compound & symmetry & functional & magnetic moment [μ_B/atom] \\
\hline
Na2ZnSnO4 & P2/m & r2SCAN+rVV10 & 0.00 \\
orthorhombic YCu4Si2 (yttrium copper silicide) & #65 & r2SCAN meta-GGA & 0.00 \\
hexagonal W-Co compound WCo7 & #187 & r2SCAN meta-GGA & 1.10 \\
orthorhombic Sc-Mn-Os compound ScMnOs & #63 & r2SCAN meta-GGA & 0.05 \\